compound  space group  system  functional  result
orthorhombic KAlSb4 (potassium aluminum antimonide)  Pnma  121Sb nuclear gamma resonance (NGR) spectrum  r2SCAN+rVV10  mean IS (vs. InSb) -1.05 mm/s
La2TiPt3Ge4  P-4m2  -  DFT-r2SCAN  electronic density of states N(EF) with SO coupling 0.45 per eV per atom
orthorhombic GaCu2GdSr2O7  Ima2  -  DFT-r2SCAN  effective mass of electrons 1.00 mₑ
monoclinic KSr2AcSe4 (potassium strontium actinium selenide)  P2/m  -  r2SCAN+rVV10  m*h (∥ [101]) 0.79 mₑ; hole effective mass along b 1.1 mₑ; effective hole mass 2° away from the [10−1] direction 2.1 mₑ
TiTa  P21/m  -  DFT-r2SCAN  electronic density of states N(EF) with SO coupling 1.12 per eV per atom; E_coh (SOC) 6.03 eV/atom
La2Mg4RuIr  Amm2  -  DFT-r2SCAN  σ_abs/V for a small spherical nanoparticle in water at λ = 400–700 nm 18 μm²/μm³; σ_abs/V for a small spherical nanoparticle in water at λ = 700–1350 nm 6.1 μm²/μm³
Ta14NbRh  Cmmm  -  DFT-r2SCAN  Ta 5d orbital occupancy per atom 4.0; tantalum 5d band centre (filled states only, Fermi level at zero) -1.83 eV; Nb 4d orbital occupancy per atom 4.4; niobium 4d band centre (filled states only, Fermi level at zero) -1.75 eV; Rh 4d orbital occupancy per atom 8.1; rhodium 4d band centre (filled states only, Fermi level at zero) -3.29 eV
hexagonal intermetallic Zr5CuBi3  P63/mcm  -  DFT-r2SCAN  elastic shear modulus 62.6 GPa; E-modulus 158 GPa; negative ratio of transverse to axial strain 0.26; density 9.66 g/cm3; bulk modulus 111 GPa; A^U 0.14
AcBeZrN3  P21/m  -  DFT-r2SCAN  computed Eg^dir 0.88 eV; computed E_gap with SO coupling 0.80 eV
hexagonal intermetallic La2MgAl3  P63/mmc  -  DFT-r2SCAN  main component Vzz of the EFG tensor at La 14.9 ×10²¹ V/m²; asymmetry parameter η of the La EFG tensor 0.00; unsigned quadrupole coupling constant (QCC) of La 74.2 MHz; highest pure quadrupole resonance frequency of lanthanum 15.9 MHz; main component Vzz of the EFG tensor at Mg 0.25 ×10²¹ V/m²; asymmetry parameter η of the Mg EFG tensor 0.00
monoclinic intermetallic Pd2ZnAl8  C2/m  -  DFT-r2SCAN  Pd 4d orbital occupancy per atom 9.3; palladium 4d band centre (filled states only, Fermi level at zero) -4.77 eV; Zn 3d orbital occupancy per atom 9.9; zinc 3d band centre (filled states only, Fermi level at zero) -8.17 eV; Al 3p orbital occupancy per atom 2.2; aluminum 3p band centre (filled states only, Fermi level at zero) -4.40 eV
rhombohedral RbEuS2 (rubidium europium sulfide)  R-3m  -  r2SCAN+rVV10  main component Vzz of the EFG tensor at Rb -5.65 ×10²¹ V/m²; asymmetry parameter η of the Rb EFG tensor 0.00; unsigned quadrupole coupling constant (QCC) of Rb 18.2 MHz; highest pure quadrupole resonance frequency of rubidium 9.11 MHz; main component Vzz of the EFG tensor at S 1.53 ×10²¹ V/m²; asymmetry parameter η of the S EFG tensor 0.00